Q: What does r2SCAN (CP2K, relaxed) give for Si migration along O-Si⁴⁺-O in amorphous SiO2 containing an oxygen vacancy (around site 9, Si-O-Si angles 118° and 126°)?
A: The defect formation energy relative to the atom in c-Si is 5.78 eV.

Task: estimate the r2SCAN (our DFT code, free layers: 2, k points: 12, layers: 4) result for oxygen adsorbed on a single atomic layer of palladium over rhodium on iridium (111).
Answer: adsorption energy of oxygen at a coverage of 1/4 ML -1.14 eV and ΔΦ at 1/4 ML 0.76 eV

Task: estimate the HSE06 + SOC result for interstitial B in the amorphous film of an a-Ti0.50Si0.50/Si contact (site 2, 1 Ti and 2 Si neighbors, sample 4).
Answer: ΔE_seg (bulk reference) -1.02 eV and change in electron barrier height (ΔΦB,n) 0.310 eV

Task: estimate the kinetic Monte Carlo on the mean of r2SCAN and BEEF-vdW result for chemisorbed O on 1 ML Ru/Re(0001) after dosing 300 L of O2 at 600 K (remark: a saddle wasn't confirmed).
Answer: oxygen surface coverage 0.57 ML

Q: What does DFT-HSE06 give for the carbon diffusion step along C–C–C on the Si(III), O and Si(IV) positions, respectively, at the interface between (111) silicon and SiO2 (model A, across site no. 40, where the Si–O–Si angle is 159°)?
A: The final-state energy relative to the initial state of the hop is 0.000 eV and the activation energy for migration is 0.0100 eV.

Q: What does PET-MAD (a learned potential, grain ang: 16, relaxed ang: 11) give for the vacancy-containing Mo Σ9(221) GB (host atom missing from the site with large free volume)?
A: The segregation energy per point defect is -0.0946 eV, the GB energy is 3.369 J/m2 and the excess volume Vex is 0.735 Å.

Q: What does HSE06 + SOC give for substitutional Se on Si site 1 of plane 2, with 4 Si nearest neighbors, in sample 1 of an amorphous Pt0.50Si0.50 contact to Si?
A: The ΔE_seg (bulk reference) is -1.67 eV and the change in electron barrier height (ΔΦB,n) is -0.908 eV.

Task: estimate the HSE06 + SOC result for S in a void of the film (site 1, with 1 Ti, 3 Ge and 2 Si as neighbours) at a contact of amorphous Ti0.50(Si,Ge)0.50 on Si0.5Ge0.5, sample 3.
Answer: ΔE_seg (bulk reference) -2.36 eV and change in electron barrier height (ΔΦB,n) 0.048 eV

Q: What does PET-MAD (a learned potential) give for a (20-23) grain boundary in Ru with O in hole 3?
A: The segregation energy per point defect is -0.65 eV and the excess volume Vex is 0.490 Å.

Q: What does r2SCAN (VASP, four layers) give for an oxygen adlayer on Ir(111)?
A: The adsorption energy of oxygen at a coverage of 1/4 ML is -1.69 eV, the differential O adsorption energy from 1/4 to 1/2 ML is -1.41 eV, the differential O adsorption energy from 1/2 to 1 ML is -0.41 eV and the O–surface stretching frequency at 1/4 ML is 501 cm^-1.

Q: What does HSE06 + SOC give for the P-for-Si substitution at plane 4, site 6 (4-fold coordinated by Si) in wide sample 5 of the a-Ti0.50Si0.50-on-Si contact?
A: The ΔE_seg (bulk reference) is -0.55 eV and the change in electron barrier height (ΔΦB,n) is -0.508 eV.

Task: estimate the r2SCAN (VASP, on a learned potential's structure, coarse mesh) result for a Σ27(552) CSL boundary in molybdenum with interstice 2 occupied by C and the tight-site host atom replaced by S.
Answer: segregation energy per point defect -2.41 eV

Q: What does r2SCAN (our DFT code, on VASP's structure) give for Si-site Al at the junction of amorphous Ti0.50(Si,Ge)0.50 with Si0.5Ge0.5 (wide sample no. 3, plane 3, site no. 1, local environment: 1 Ge, 3 Si)?
A: The ΔE_seg (bulk reference) is -0.25 eV and the change in electron barrier height (ΔΦB,n) is 0.168 eV.

Task: estimate the HSE06 (VASP, on a learned potential's structure) result for P hopping along Si³⁺-O-Si⁴⁺ at a Si(110)/SiO2 interface, model A (across 19: Si-O-Si 143°) at +3.5% strain.
Answer: activation energy for migration 1.75 eV

Q: What does the mean of r2SCAN and BEEF-vdW give for an O adlayer on a monolayer Ni film on the Cu(111) substrate?
A: The adsorption energy of oxygen at a coverage of 1/4 ML is -2.63 eV, the differential O adsorption energy from 1/4 to 1/2 ML is -1.73 eV, the differential O adsorption energy from 1/2 to 1 ML is -0.22 eV, the ΔΦ at 1/4 ML is 0.75 eV, the O–surface stretching frequency at 1/4 ML is 473 cm^-1 and the surface–subsurface layer swap energy with adsorbed O is 0.34 eV atom⁻¹.

Q: What does DFT-r2SCAN give for the N-doped Rh Σ5(210) GB (tight-site substitution)?
A: The excess volume Vex is 0.555 Å and the specific resistance is 0.458 fΩ m².